First-principles data

With r2SCAN, we obtain for NiPd4Zn (P4/mmm) an average net Bader charge per Ni atom of 0.36 e, an average net Bader charge per Pd atom of -0.22 e and an average net Bader charge per Zn atom of 0.52 e.

With r2SCAN, we obtain for Dy2Si2O7 (P-1) an average net Bader charge per Dy atom of 2.28 e, an average net Bader charge per Si atom of 3.31 e and an average net Bader charge per O atom of -1.60 e.